Rb2SbB3O8 [P2_1/c], dysprosium replacing rubidium (Dy_Rb), Wyck. 4e, frac. coords [0.21, 0.1, 0.42] by r2SCAN with HSE06 band edges (remark: further charges may be stable) → ZPL of the conduction-band-to-defect transition (initial charge state +1) 3.20 eV, relaxation energy for electron capture in charge state +1 1.60 eV, avg. phonon energy (e⁻ capture at q = +1) 70 meV, classical nonradiative multiphonon (NMP) barrier for electron capture in charge state +1 0.40 eV, photoluminescence peak energy for radiative recombination of a conduction-band electron with the defect in charge state +1 1.60 eV, emission FWHM at 300 K for electron capture in charge state +1 0.84 eV
YV0.875Al0.125O3 [Pnma], configurationally random alloy by r2SCAN+U → average volume per atom 11 A^3/atom
Ti2SnO6 [P-31m], Sn vacancy by r2SCAN with HSE06 band edges (remark: further charges may be stable) → (+/0) level relative to the valence band maximum 1.06 eV, (+/0) level's depth below the conduction band minimum 2.42 eV, (0/4−) level relative to the valence band maximum 1.28 eV, (0/4−) level's depth below the conduction band minimum 2.20 eV
Te2SO7 [Pmn21], O and S on each other's sites, charge: 0 by r2SCAN+rVV10 (remark: ends as another defect, in which an exchanged atom lies far from the site that it was given) → formation energy of a close antisite pair 9.87 eV
La [Im-3m], (100) surface, ending in La over La by DFT-r2SCAN → change in distance of the outermost La atoms from the slab midplane on relaxation 0.32 angstrom
monoclinic GeAs [C2/m], (20-1) surface, ending in As over 2 As by r2SCAN+rVV10 → surface energy γ 0.2 J/m²
ordered ZnSe0.25S0.75 [P-43m], samarium replacing zinc (Sm_Zn), in the growth environment that most promotes this defect by r2SCAN with HSE06 band edges → formation energy at the VBM for charge state +1 -0.18 eV, formation energy at the VBM for charge state 0 2.81 eV, formation energy at the VBM for charge state -1 5.82 eV
monoclinic HfO2 [P21/c], Ca on Hf's site next to a vacancy of O by DFT-HSE06 (remark: the host may rearrange around Ca_Hf–v_O(+2); a lower state of Ca_Hf–v_O(+2) may be missing) → total magnetisation (charge state +2) 0 μ_B
Sn2TeSe2 [R-3m] by r2SCAN+rVV10 → layer height h from lowest to highest nucleus 7.00 angstrom, monolayer strain on release from the crystal -1.0 %, interlayer d-spacing of the bulk 9.64 angstrom, shortest interlayer contact 3.59 angstrom
thallium metal (0001) surface [P6_3/mmc], top layer Tl, then Tl by DFT-r2SCAN → change in distance of the outermost Tl atoms from the slab midplane on relaxation -0.06 angstrom
AgCuS [Pnma], N on S's site, in the growth that favours it most by r2SCAN with HSE06 band edges → formation energy at the VBM for charge state 0 3.63 eV, formation energy at the VBM for charge state -1 3.66 eV
monoclinic TiSnO3 [P21/m, #11], Nd-for-Sn substitution, at the chemical potential limit most favorable to the defect by r2SCAN+rVV10 with HSE06 band edges (remark: further charges may be stable) → defect formation energy at mid-gap 0.99 eV
BiBaSbO6 [P-31c], hydrogen in an interstitial position (H_i), chemical potentials set by the host's decomposition products by r2SCAN with HSE06 band edges (remark: further charges may be stable) → formation energy at the VBM for charge state +1 -1.66 eV, formation energy at the VBM for charge state -1 4.07 eV
CuAu-ordered GaAlN2 [P-4m2], neutral N vacancy, N-rich by DFT-r2SCAN → energy of formation 5.1 eV
fcc iridium, carbon interstitial migration by DFT-r2SCAN → migration barrier in all three dimensions 1.54 eV
ordered AuTe0.5Se0.5 [Cm] by r2SCAN+rVV10 → average volume per atom 25 A^3/atom
CuLiO [I4/mmm], copper-on-lithium antisite (Cu_Li), in the growth environment that most promotes this defect by r2SCAN with HSE06 band edges → defect formation energy at mid-gap 0.38 eV
MgLa2GeO6 [R-3], germanium-site vacancy (V_Ge) by r2SCAN with HSE06 band edges (remark: further charges may be stable) → emission FWHM at 300 K for electron capture in charge state -3 0.62 eV
Be3ZnSe4 [P-43m], cerium replacing zinc (Ce_Zn) by DFT-HSE06 → (+/0) level relative to the valence band maximum 3.15 eV, (+/0) level's depth below the conduction band minimum 0.41 eV, (0/−) level relative to the valence band maximum 3.49 eV, (0/−) level's depth below the conduction band minimum 0.07 eV, (−/3−) level relative to the valence band maximum 3.50 eV, (−/3−) level's depth below the conduction band minimum 0.06 eV
Cd2K3SbO6 [C2/m], oxygen-site vacancy (V_O), Wyckoff position 4i (0.27, 0, 0.69) by DFT-HSE06 (remark: further charges may be stable) → (2+/+) level relative to the valence band maximum 2.04 eV, (2+/+) level's depth below the conduction band minimum 1.28 eV, (+/0) level relative to the valence band maximum 2.26 eV, (+/0) level's depth below the conduction band minimum 1.07 eV
BiMgBaF (1 0 1) surface [P4/nmm], top layer Bi, then MgF, from the bulk band edges by DFT-HSE06 → ionization energy 4.6 eV
BiAlNi2Ti2 [I-42d], nickel-site vacancy (V_Ni) by r2SCAN with HSE06 band edges → ZPL of the conduction-band-to-defect transition (initial charge state +1) 0.33 eV, relaxation energy for electron capture in charge state +1 0.11 eV, avg. phonon energy (e⁻ capture at q = +1) 25 meV, lower bound on the electron–phonon coupling strength (Huang–Rhys S) for electron capture at defect charge +1 4.5, classical nonradiative multiphonon (NMP) barrier for electron capture in charge state +1 0.11 eV, photoluminescence peak energy for radiative recombination of a conduction-band electron with the defect in charge state +1 0.22 eV
orthoenstatite-type magnesium metagermanate, magnesium-site vacancy (V_Mg), 8c position, (x, y, z) = (0.16, 0.12, 0.51) by r2SCAN with HSE06 band edges (remark: further charges may be stable) → ZPL of the conduction-band-to-defect transition (initial charge state -1) 2.54 eV, relaxation energy for electron capture in charge state -1 1.27 eV, avg. phonon energy (e⁻ capture at q = -1) 65 meV, lower bound on the electron–phonon coupling strength (Huang–Rhys S) for electron capture at defect charge -1 19.6, classical nonradiative multiphonon (NMP) barrier for electron capture in charge state -1 0.32 eV, photoluminescence peak energy for radiative recombination of a conduction-band electron with the defect in charge state -1 1.27 eV
K3Ge(OH)S3·H2O [P-1], fluorine replacing sulfur (F_S), Wyckoff position 2i (0.16, 0.89, 0.74) by r2SCAN with HSE06 band edges → PL band width W(300 K) for hole capture by the -1 state 0.67 eV
AgEuP [P6_3/mmc] by DFT-r2SCAN → shortest Ag–P bond length 2.53 angstrom, shortest Eu–Ag bond length 3.22 angstrom
tetragonal strontium iron rhenium oxide (1 0 0) surface, top layer half a layer of O, then half a layer of O and Sr2FeReO2 by DFT-r2SCAN → vacuum work function 3.8 eV
tetragonal Na3PS4 [P-421c], (001) surface, ending in 2 S over Na by DFT-r2SCAN → surface energy γ 0.3 J/m²
CuAl2-type iron hemiboride, dilute nitrogen replacing boron (N_B) by DFT-r2SCAN (remark: with a chemical potential of -0.73 eV for the replaced atom) → enthalpy of solution from the pure element 1.36 eV
ordered Cd0.5Zn0.5S (0 0 1) surface [I-42d], top layer Zn (out of CdZn), then 2 S, from the bulk band edges by DFT-HSE06 → ionization energy 6.4 eV
TaS3 [C2/m] by r2SCAN+rVV10 → interlayer d-spacing of the bulk 9.28 angstrom, shortest interlayer contact 3.54 angstrom
cubic zinc telluride, zinc-on-tellurium antisite (Zn_Te) by r2SCAN+rVV10 with HSE06 band edges → zero-phonon line energy E_ZPL for capture of a hole by the defect with charge -1 1.28 eV, reorganisation energy λ for hole capture by a centre of charge -1 0.37 eV, photoluminescence peak energy for radiative recombination of a valence-band hole with the defect in charge state -1 0.91 eV, PL band width W(300 K) for hole capture by the -1 state 0.33 eV
C54 titanium digermanide (0 0 1) surface, top layer TiGe2, then TiGe2 by DFT-r2SCAN → surface energy γ 1.6 J/m²